Computed values

compound	symmetry	case	theory	remark	result
Li1 Ru1 Sb1 Zr1	F-43m, #216	-	PBEsol	-	electron effective mass 0.51 mₑ
Ge1 I1 K1 O6	P312, #149	-	PBEsol	-	mean atomic volume 14.8 Å³/atom
MgV2O6	C2/m	-1.6% biaxial strain in the (010) plane	PBEsol+DMFT	-	largest long-lived d-shell local moment in the paramagnetic state 0.021 μ_B; maximum equal-time d-shell moment 1.462 μ_B
Al3 Ni1 Sc3 Si2	P-62m, #189	-	MACE-MPA-0 (machine-learned potential)	-	mean atomic volume 16.4 Å³/atom
In2 N1	P6_3mc, #186	-	PBEsol	without LO-TO splitting	ω_max(Γ) 284 cm⁻¹
Bi2 S1 Se1 Te2	P-1, #2	-	r2SCAN	-	shear modulus (VRH average) 10.34 GPa; VRH Young's modulus 27.27 GPa; Poisson's ratio (Voigt–Reuss–Hill average) 0.318; vL (polycrystal) 2.395 km s⁻¹; transverse sound velocity vt of the polycrystalline aggregate 1.237 km s⁻¹
Y2LuAlO6	R-3	+1% biaxial strain in the (10-10) plane	r2SCAN	-	static relative permittivity 18.1
MgAu2Sn	P4/mmm	-	PBEsol	-	mean atomic volume 18.9 Å³/atom
Bi1 Br1 Mg1 S2	C2/m, #12	-	PBEsol	doubtful	directionally averaged hole effective mass (harmonic mean) 1.153 mₑ
Hg2 Mg3 O5	R-3m, #166	-	PBEsol	doubtful	average high-frequency dielectric constant 6.324; zero-frequency electronic refractive index (directional average) 2.515
Ta3NbC2Se4	Cm	-	HSE06+D3(BJ)	-	computed band-gap energy 0.00 eV
Ag5PdSn2	I4/mmm	-	PET-OMAD-S (machine-learned potential)	-	bulk modulus K 102 GPa